DFT results

Calculations on a Sn atom (bonded to 4 Cl, and to O of the surface) of intact adsorbed SnCl4 on hydroxylated monoclinic HfO2(-111), with 2.3 terminal OH and 2.3 bridging OH per nm² (coverage 0.76 per nm²) with HSE06 ΔSCF on r2SCAN+rVV10 geometries (remark: not checked against measurements; a bond of the surface opens) yield a core-level Sn 3d5/2 binding-energy shift (relative to Sn bonded to 4 Cl in gaseous SnCl4) of -1.93 eV.
Calculations on a Sn atom (in C6H18N3Sn; bonded to 3 N, and to Ta of the surface) of reacted Sn(NMe2)4 (split into C6H18N3Sn (on Ta) and C2H6N (on Ta)) on TaN(100) (cubic, clean, distorted) (adsorbate coverage of 0.65 per nm²) with r2SCAN ΔSCF on r2SCAN+rVV10 geometries (remark: not checked against measurements; the thin slab distorts; the surface is metastable, as it has a lower form; the slab is probably too thin, so it may be 0.4 eV off; other products may be lower) yield a core-level Sn 3d5/2 binding-energy shift (relative to Sn bonded to 4 N in gaseous Sn(NMe2)4, after adding the adsorbate-free surface's work function) of -1.63 eV, an initial-state part of the Sn 3d5/2 shift (relative to Sn bonded to 4 N in gaseous Sn(NMe2)4, after adding the adsorbate-free surface's work function) of 0.52 eV and a final-state (screening) part of the Sn 3d5/2 shift (relative to Sn bonded to 4 N in gaseous Sn(NMe2)4, after adding the adsorbate-free surface's work function) of -2.15 eV.